Calculated properties

[r²SCAN+rVV10] monoclinic LaBa5S6 (C2/m), (010) surface plane, outermost layer 2 Ba, subsurface 2 S: tensile surface stress averaged over directions = 0.5 N/m
[r2SCAN] monoclinic RuP4, (111) surface plane, outermost layer P, subsurface 2 P, P and 2 Ru: filled surface states above valence top = 0.10 eV, empty surface states below conduction bottom = 0.72 eV, tensile surface stress averaged over directions = 0.4 N/m
[r²SCAN with HSE06 band edges] pre-perovskite TiPbO3, V_O defect, site 8h at 0.26 0.55 0, in the growth that favours it most: formation energy with Fermi level in mid gap = 0.27 eV
[r2SCAN] orthorhombic AlCu3 (Pmmn), As at infinite dilution (remark: it replaces Al; with a chemical potential of -0.69 eV for the replaced atom): heat of solution from its element = 0.45 eV